{"compound": "Pd5Na2P3", "space_group": "C2/c", "system": "(11-1)-oriented surface", "method": "r2SCAN", "work function Φ [eV]": 3.14}
{"compound": "AuPtTe4", "space_group": "C2/m", "system": "(100)-oriented surface", "method": "r2SCAN+rVV10", "work function Φ [eV]": 4.84}
{"compound": "Y4C3", "space_group": "I-43d", "system": "(100)-oriented surface", "method": "r2SCAN", "work function Φ [eV]": 2.60}
{"compound": "Nb4HfSc", "space_group": "P-3m1", "system": "(0001)-oriented surface", "method": "PBEsol", "work function Φ [eV]": 3.28}
{"compound": "Hf2O", "space_group": "P-3m1", "system": "(01-11)-oriented surface", "method": "PBEsol", "work function Φ [eV]": 3.35}
{"compound": "Hf3Al4C6", "space_group": "R-3m", "system": "(0001) surface", "method": "r2SCAN", "work function Φ [eV]": 4.15}
{"compound": "Ta6InSb", "space_group": "Pm-3", "system": "(221) surface", "method": "r2SCAN", "work function Φ [eV]": 4.01}
{"compound": "NbP2", "space_group": "C2/m", "system": "(111) surface", "method": "PBEsol", "work function Φ [eV]": 4.70}
{"compound": "Ni2CuO4", "space_group": "Fd-3m", "system": "(100)-oriented surface", "method": "r2SCAN", "work function Φ [eV]": 5.35}
{"compound": "AuGa", "space_group": "Pnma", "system": "(110) surface", "method": "PBEsol", "work function Φ [eV]": 4.47}
{"compound": "C49 HfSi2", "system": "(131)-oriented surface", "method": "r2SCAN", "work function Φ [eV]": 4.40, "lab value": "HfSi2 (Cmcm): work function = 4.51 eV (298 K)"}
{"compound": "LiTe3", "space_group": "Im-3m", "system": "(211)-oriented surface", "method": "r2SCAN+rVV10", "work function Φ [eV]": 4.77}
{"compound": "Zn2Pt3Ba", "space_group": "Cmmm", "system": "(100)-oriented surface", "method": "r2SCAN+rVV10", "work function Φ [eV]": 3.80}
{"compound": "CuAl2-type NiTa2", "system": "(103)-oriented surface, no spin", "method": "r2SCAN", "work function Φ [eV]": 4.16}
{"compound": "Pb3In4Hg2", "space_group": "P-3m1", "system": "(01-13)-oriented surface", "method": "r2SCAN", "work function Φ [eV]": 3.87}
{"compound": "YTcRu", "space_group": "Cmcm", "system": "(001) surface", "method": "r2SCAN", "work function Φ [eV]": 2.64}